DFT results

With r²SCAN+D3(BJ), we obtain for MoAl5 (P6322) a density of states within about 0.4 eV of the Fermi level of 0.172 states/eV per atom. Calculations on the (100) surface of Y2MnAsO8 (I-4m2) (7.1 Å film) with r²SCAN+rVV10 (remark: doubtful: it includes the strain energy of another functional's geometry) yield a surface energy of 0.79 J/m2. Calculations on Cl substituting for Se (Cl(Se)) (site 1 of 3) in orthorhombic Ag3BiSe4 (No. 31) (1 out of 16) with hybrid DFT (HSE06) (remark: doubtful: it includes the strain energy of another functional's geometry) yield a substitution energy of -1.09 eV. Calculations on orthorhombic Hg4MgSe4Te (No. 44) with DFT (r2SCAN) yield a lattice constant a of 4.422 Å, a lattice constant b of 4.432 Å, a lattice constant c of 30.89 Å, a density of 6.969 g/cm³, a mean distance to the nearest neighbour of 2.673 Å and a mean distance from Mg to its 4 nearest neighbours of 2.680 Å. Calculations on a (100)-oriented monoclinic LaBS3 surface (No. 11) (15.1 Å slab) with DFT-LDA yield an ionization energy of 5.79 eV. Calculations on Sc2NbVO8 (Amm2) with MACE-MPA-0 (machine-learned potential) yield a shear modulus (Hill average) of 37.65 GPa, a Young's modulus (Hill average) of 96.90 GPa, a highest zone-centre vibration of the computed cell of 891.4 cm⁻¹, an energy of mixing from ScVO4 and ScNbO4 in the Cmcm structure of 6.938 meV/atom, a Poisson's ratio (Hill average) of 0.287 and a longitudinal speed of sound in a polycrystal of 5.960 km/s. Calculations on a (111)-oriented cubic Rb2PdF6 surface (No. 225) (19.8 Å slab) with sX-LDA yield a computed smallest direct gap of 5.223 eV. With DFT (PBEsol), we obtain for a (010)-oriented monoclinic Au2SnBi2 surface (No. 11) (8.6 Å slab) (remark: doubtful) a density of states within about 0.2 eV of the Fermi level of 0.379 states/eV per atom.